## normal Si–O bond near the SiO2/SiC interface on the polar faces of the 4H polytype, 1.7 Å into the amorphous SiO2 from interface 1, the Si face, (0001), of 4H-SiC against SiO2, total charge 0, reaction: among the atoms of Si-O + HF, a step that breaks F-H and forms Si-F and O-H
r2SCAN+rVV10 results
remark: one path at one site in one model; not checked against measurements
energy of the initial state relative to the neutral site alone and HF in the gas: 0.10 eV
energy of the final state relative to the neutral site alone and HF in the gas: 1.00 eV